First-principles data

NiPd₃AuCdAl₃ (Amm2, orthorhombic), (001) facet, slab: large / DFT-r2SCAN / adsorption energy E_ads of H at the r2SCAN level: 0.15 eV / adsorption energy E_ads of O at the r2SCAN level: 1.56 eV / r2SCAN-calculated ΔΔE_ads(H − O): -1.41 eV
Ni₅Zn₂B₂As (P4/mbm, tetragonal), (110) facet, slab: large / DFT-r2SCAN / adsorption energy E_ads of H at the r2SCAN level: -0.21 eV / CO adsorption energy (r2SCAN): -1.24 eV / E_ads(H) − E_ads(CO) (r²SCAN): 1.04 eV
Pd₅Hg₂Sn intermetallic (P4/mmm, tetragonal), (001) facet, slab: large / DFT-r2SCAN / adsorption energy E_ads of H at the r2SCAN level: -0.45 eV / adsorption energy E_ads of S at the r2SCAN level: -0.82 eV / r2SCAN-calculated ΔΔE_ads(H − S): 0.37 eV
Pd3Bi4 (C2/m), (20-1) surface, slab: large / DFT-r2SCAN / adsorption energy E_ads of H at the r2SCAN level: 0.02 eV / CO adsorption energy (r2SCAN): -0.55 eV / E_ads(H) − E_ads(CO) (r²SCAN): 0.57 eV
ordered Hf₀.₂₅Ti₀.₇₅N (Cmmm, orthorhombic), (010) facet, slab: large / DFT-r2SCAN / adsorption energy E_ads of H at the r2SCAN level: -0.34 eV
Ni₇CuGe₂Si₂ (P6̄2m, hexagonal), (224̄1) facet / DFT-r2SCAN / adsorption energy E_ads of H at the r2SCAN level: -0.76 eV
LiNi₂SbTe₂ (P6₃/mmc, hexagonal), (0001) facet, slab: large / DFT-r2SCAN / adsorption energy E_ads of H at the r2SCAN level: 0.17 eV
LuScSb2 (R-3m), (10-14) surface, slab: large / DFT-r2SCAN / adsorption energy E_ads of H at the r2SCAN level: 0.89 eV / CO adsorption energy (r2SCAN): -0.76 eV / E_ads(H) − E_ads(CO) (r²SCAN): 1.66 eV
GeTa₁₀Mo₆Se₃₁ (R3m, rhombohedral), (011̄5) facet, slab: large / DFT-r2SCAN / adsorption energy E_ads of H at the r2SCAN level: -0.38 eV
Pd₄Ag₅ intermetallic (I4/mmm, tetragonal), (301) facet, slab: large / DFT-r2SCAN / adsorption energy E_ads of H at the r2SCAN level: -0.49 eV / adsorption energy E_ads of S at the r2SCAN level: -1.12 eV / r2SCAN-calculated ΔΔE_ads(H − S): 0.63 eV
ordered PtIn₀.₇₅Ga₀.₂₅ (Pmm2, orthorhombic), (001) facet, slab: large / DFT-r2SCAN / adsorption energy E_ads of H at the r2SCAN level: -0.39 eV / adsorption energy E_ads of S at the r2SCAN level: -0.30 eV / r2SCAN-calculated ΔΔE_ads(H − S): -0.09 eV
Ni₃Ga₂Al intermetallic (P3̄m1, trigonal), slab: large / DFT-r2SCAN / adsorption energy E_ads of H at the r2SCAN level: -0.42 eV
Ti₃Re₂AgCd intermetallic (Cmmm, orthorhombic), (010) facet, slab: large / DFT-r2SCAN / adsorption energy E_ads of H at the r2SCAN level: -0.08 eV
NdAuIn (P-62m), (11-21) surface / DFT-r2SCAN / adsorption energy E_ads of H at the r2SCAN level: -0.60 eV / CO adsorption energy (r2SCAN): -1.15 eV / E_ads(H) − E_ads(CO) (r²SCAN): 0.55 eV
Ni₃Sb₅ (nickel antimonide) (Cmc2₁, orthorhombic), slab: large / DFT-r2SCAN / adsorption energy E_ads of H at the r2SCAN level: 0.04 eV / CO adsorption energy (r2SCAN): -1.03 eV / E_ads(H) − E_ads(CO) (r²SCAN): 1.07 eV
CsHg₂ intermetallic (Imma, orthorhombic), (101) facet / DFT-r2SCAN / adsorption energy E_ads of H at the r2SCAN level: 0.29 eV / OH adsorption energy (r2SCAN): -0.29 eV / E_ads(H) − E_ads(OH) (r²SCAN): 0.58 eV
MgTi₂N₃ (magnesium titanium nitride) (P6₃/mcm, hexagonal), (112̄0) facet / DFT-r2SCAN / adsorption energy E_ads of H at the r2SCAN level: -0.53 eV
Ta₄Fe₃CoSi₄ (tantalum iron cobalt silicide) (Pm, monoclinic), (101) facet, slab: large / DFT-r2SCAN / adsorption energy E_ads of H at the r2SCAN level: -1.06 eV
Ti₃AlGeSi₄ (Cmc2₁, orthorhombic), slab: large / DFT-r2SCAN / adsorption energy E_ads of H at the r2SCAN level: -0.43 eV
CuInPb₂ intermetallic (P4/nmm, tetragonal), (001) facet / DFT-r2SCAN / adsorption energy E_ads of H at the r2SCAN level: 0.65 eV
Li₁₅Au₁₇ intermetallic (Fm3̄m, cubic), (110) facet, slab: large / DFT-r2SCAN / adsorption energy E_ads of H at the r2SCAN level: -0.13 eV / adsorption energy E_ads of S at the r2SCAN level: -1.37 eV / r2SCAN-calculated ΔΔE_ads(H − S): 1.24 eV
Pd₆B (palladium boride) (C2, monoclinic), (001) facet / DFT-r2SCAN / adsorption energy E_ads of H at the r2SCAN level: -0.78 eV / adsorption energy E_ads of O at the r2SCAN level: 0.89 eV / r2SCAN-calculated ΔΔE_ads(H − O): -1.67 eV
YCu6O8 (Fm-3m), (111) surface / DFT-r2SCAN / adsorption energy E_ads of H at the r2SCAN level: -1.59 eV / adsorption energy E_ads of S at the r2SCAN level: -0.37 eV / r2SCAN-calculated ΔΔE_ads(H − S): -1.22 eV
CuNi₂Se₆ (copper nickel selenide) (Pbca, orthorhombic), (001) facet, slab: large / DFT-r2SCAN / adsorption energy E_ads of H at the r2SCAN level: 0.36 eV / CO adsorption energy (r2SCAN): -0.75 eV / E_ads(H) − E_ads(CO) (r²SCAN): 1.11 eV